Calculated properties

zinc oxide [P6₃mc], wurtzite, [0001] tension at a fixed hydrostatic pressure of 4 GPa, other stress components relaxed, stress and strain relative to the hydrostatic state by r2SCAN -> strain enthalpy at 15% tensile strain 138.1 meV atom⁻¹, strain enthalpy at 17.5% tensile strain 189.4 meV atom⁻¹, strain enthalpy at 18.8% tensile strain 217.3 meV atom⁻¹, strain enthalpy at 20% tensile strain 245.8 meV atom⁻¹, strain enthalpy at 21.2% tensile strain 274.0 meV atom⁻¹, strain enthalpy at 22.5% tensile strain 292.4 meV atom⁻¹
WC [P-6m2], WC-type structure, under a constant hydrostatic pressure of 8 GPa, in tension along [2-1-10], other stresses relaxed, stress and strain counted from the hydrostatic state by r2SCAN -> strain enthalpy at 1% tensile strain 2.1 meV atom⁻¹, strain enthalpy at 2.5% tensile strain 12.6 meV atom⁻¹, strain enthalpy at 5% tensile strain 47.5 meV atom⁻¹, strain enthalpy at 7.5% tensile strain 100.8 meV atom⁻¹, strain enthalpy at 10% tensile strain 169.7 meV atom⁻¹, strain enthalpy at 12.5% tensile strain 250.5 meV atom⁻¹
ZrN [Fm-3m], under a constant hydrostatic pressure of 8 GPa, in shear on (110) along [1-10], other stresses relaxed, stress and strain counted from the hydrostatic state by r2SCAN -> strain enthalpy ΔH at shear strain γ = 1.4% 1.7 meV atom⁻¹, strain enthalpy ΔH at shear strain γ = 3.5% 10.8 meV atom⁻¹, strain enthalpy ΔH at shear strain γ = 7% 43.2 meV atom⁻¹, strain enthalpy ΔH at shear strain γ = 10.5% 95.4 meV atom⁻¹
platinum dialuminide [Fm-3m], C1 (fluorite) structure, hydrostatic pressure held at 8 GPa, pulled along [111] with the remaining stresses relaxed to that hydrostatic state, stress and strain zeroed after pressurization by r2SCAN (remark: past the first instability in r2SCAN) -> strain enthalpy at 10% tensile strain 59.8 meV atom⁻¹, strain enthalpy at 12.5% tensile strain 88.4 meV atom⁻¹, strain enthalpy at 15% tensile strain 120.4 meV atom⁻¹, strain enthalpy at 17.5% tensile strain 156.4 meV atom⁻¹, strain enthalpy at 18.8% tensile strain 175.4 meV atom⁻¹, strain enthalpy at 20% tensile strain 194.6 meV atom⁻¹